{"compound": "monoclinic zirconia", "system": "Si–La defect pair (Si_Zr–La_Zr), charge 0, spin 1/2, about C1 symmetry, nucleus: O with 1 Si at 1.69 Å, 1 Zr at 2.20 Å and 1 La at 2.55 Å, 2.13 Å from the atom with the most spin", "method": "DD-PBE0 on HSE06 geometries", "remark": "a lower, rearranged state exists", "isotropic ¹⁷O hyperfine coupling a [MHz]": -76.4, "axial ¹⁷O hyperfine coupling b (A∥ = a + 2b) [MHz]": -43.0, "quadrupole coupling eQVzz/h of ¹⁷O [MHz]": 5.15, "net spin on the atom (in its Voronoi cell) [electrons]": 0.255}